NbS₂–1L antimonene interface by r2SCAN+rVV10 => rigid work of separation 0.371 J/m², interface distance d 3.035 Å, WF of the contact 6.252 eV, ΔE_vac on adding the sheet -1.336 eV
Te₂O₅(10-1)/BaMg₂Bi₂(0001) heterojunction by r2SCAN+rVV10 with HSE06 band edges => ΔEv (Te₂O₅ relative to BaMg₂Bi₂) -2.47 eV, ΔEc (Te₂O₅ relative to BaMg₂Bi₂) 0.30 eV